* gaseous BiOCl⁺, doublet, cation of: chlorooxobismuth: ωB97X-D3(BJ) distance between the bismuth and oxygen atoms 2.013 angstrom, distance between the bismuth and chlorine atoms 2.319 angstrom, Cl–Bi–O interatomic angle 92 °
* gaseous Bi(OiPr)3: PBE0-D3(BJ) R(Bi-O), central atom-ligand 2.052 angstrom, central Bi atomic charge from intrinsic atomic orbitals 1.46 e, QTAIM charge on the central Bi 1.81 e